Simulation summary

According to DFT-PBEsol, L12 Fe3Ga (Pm-3m) (spins parallel) has a total magnetic moment per atom of 1.71 μ_B/atom.
According to DFT-HSE06, Mn$_2$CoMg (F$\bar{4}$3m) (remark: doubtful) has a total magnetic moment per atom of 0.25 μ_B/atom.
At the DFT-HSE06 level, BaIrPtO$_6$ (P312) (-0.5% biaxial strain parallel to (0001)) shows a total magnetic moment per atom of 0.33 μ_B/atom.
At the LDA+U level, NdHI$_2$ (R3m) (in the LaHI$_2$ lattice) shows a total magnetic moment per atom of 0.75 μ_B/atom.
According to PBEsol+SOC, Fe$_3$CoMnNi (P4mm) (-1.6% biaxial strain parallel to (001)) has a total magnetic moment per atom of 1.79 μ_B/atom.
At the DFT-PBEsol level, Mn$_3$WO$_6$ (R$\bar{3}$) (-1.5% strain applied along the [11$\bar{2}$0] axis) (remark: not the ground state) shows a total magnetic moment per atom of 1.50 μ_B/atom.
According to DFT-HSE06, Zr$_2$CoAs$_2$ (P6$_3$/mmc) has a total magnetic moment per atom of 0.19 μ_B/atom.
According to DFT (LDA), C$_{14}$H$_{16}$Cu$_2$N$_8$S$_4$ (P$\bar{1}$) (at 1.5 gigapascals) has a total magnetic moment per atom of 0.05 μ_B/atom.